Calculated properties

the gas-phase dissociative electron attachment e⁻ + SnH(NH2)2 → Sn(NH2)2 + H⁻ by PBE0-D3(BJ)//ωB97X-D3(BJ) (remark: not checked against measurements) → minimum energy thermochemically required for the reaction at 0 K 0.49 eV